1. Sc4Co4Ge7 (space group I4/mmm, #139): PBE volume 15.3 Å³ per atom
2. GaAlNSb (space group Pmm2, #25): PBEsol volume 18.2 Å³ per atom